DFT results

LDA predicts that Mo2GaC MAX phase (P63/mmc) (-2% uniaxial strain along [1-100]) has a calculated band-gap energy of 0.00 eV. Measurements on unstrained Mo2GaC (MAX phase, P63/mmc) find a band gap of 0 eV (a metal, no gap).